Simulation summary

formula  space group  system  method  remark  result
VMo6  R-3m  -  DFT-HSE06  -  density of states within about 0.2 eV of the Fermi level 0.355 states/eV per atom
ZrFeIrIn intermetallic  F-43m  -  SOGGA  -  density of states within about 0.2 eV of the Fermi level 0.250 states/eV per atom; mean Fermi velocity 2.415 10⁵ m/s
BaIrSiO6  P312  +1% [11-20] uniaxial strain  vdW-DF-C09  -  density of states within about 0.2 eV of the Fermi level 0.663 states/eV per atom; spin polarisation near the Fermi level 28.24 %; largest spin moment on one atom 0.602 μB
Pd2Ag2Al intermetallic  I4/mmm  shear strain of +4.5% between the [100] and [001] directions  WC  -  density of states within about 0.2 eV of the Fermi level 0.293 states/eV per atom; energy relative to the unstrained cell 7.833 meV/atom; shear stress 3.729 GPa
tungsten vanadium carbide (WVC2)  R-3m  -  DFT-HSE06  -  density of states within about 0.2 eV of the Fermi level 0.410 states/eV per atom; mean Fermi velocity 7.403 10⁵ m/s
bismuth iron oxide (Bi3FeO)  Pm-3m  same cell size and shape as Bi3GaO  DFT-r2SCAN  -  density of states within about 0.2 eV of the Fermi level 0.970 states/eV per atom; spin polarisation near the Fermi level -23.07 %; largest spin moment on one atom 3.431 μB
HgSbP  R3m  same cell size and shape as HgAsP  DFT (LDA)  -  density of states within about 0.2 eV of the Fermi level 0.320 states/eV per atom; mean Fermi velocity 4.712 10⁵ m/s
CaInAl intermetallic  P-62m  -  rev-vdW-DF2  doubtful  density of states within about 0.2 eV of the Fermi level 0.386 states/eV per atom
scandium germanide (Sc2Ge)  P4/nmm  -  r2SCAN+rVV10  -  density of states within about 0.2 eV of the Fermi level 0.608 states/eV per atom
Nb3Rh  Pm-3n  -  LDA (VWN)  -  density of states within about 0.2 eV of the Fermi level 0.804 states/eV per atom
MoPt2Ag intermetallic  P4/mmm  -  DFT-HSE06  -  density of states within about 0.2 eV of the Fermi level 0.411 states/eV per atom; mean Fermi velocity 6.594 10⁵ m/s
Pt2CuAl intermetallic  P4/mmm  -  DFT (LDA)  -  density of states within about 0.2 eV of the Fermi level 0.190 states/eV per atom; mean Fermi velocity 6.234 10⁵ m/s
strontium ruthenium rhodium silicide (Sr2RuRhSi2)  P-4m2  -  WC  -  density of states within about 0.2 eV of the Fermi level 0.577 states/eV per atom
Ta6Cd3Ag  Amm2  -  DFT-r2SCAN  -  density of states within about 0.2 eV of the Fermi level 0.461 states/eV per atom
SrCaPtAu intermetallic  F-43m  -  DFT-r2SCAN  -  density of states within about 0.2 eV of the Fermi level 0.485 states/eV per atom; mean Fermi velocity 6.877 10⁵ m/s; Drude plasma energy (mean over directions) 5.555 eV; resistivity times mean free path, ρλ (mean over directions) 13.08 10⁻¹⁶ Ω m²
tungsten vanadium carbide (W2VC3)  Cm  -  DFT-r2SCAN  -  density of states within about 0.2 eV of the Fermi level 0.547 states/eV per atom; Drude plasma energy (mean over directions) 4.045 eV; resistivity times mean free path, ρλ (mean over directions) 11.27 10⁻¹⁶ Ω m²